carbon dioxide (P4_2/mnm); DFT-LDA; E − E(P6222): 765.4 meV atom⁻¹
tantalum disilicide (Fm-3m); DFT (PBE) (remark: doubtful: it includes the strain energy of another functional's geometry); E − E(P6222): 912.7 meV atom⁻¹
GeO2 (I41/amd); PBE+D3(BJ); E − E(P6222): -65.69 meV atom⁻¹
titanium(IV) oxide (P3_121); AM05 (remark: doubtful: it includes the strain energy of another functional's geometry); E − E(P6222): 0.02 meV atom⁻¹
tungsten silicide (P6/mmm); rSCAN (remark: doubtful: it includes the strain energy of another functional's geometry); E − E(P6222): 681.2 meV atom⁻¹
fluorite-type silicon(IV) oxide; DFT (PBE); E − E(P6222): 1251 meV atom⁻¹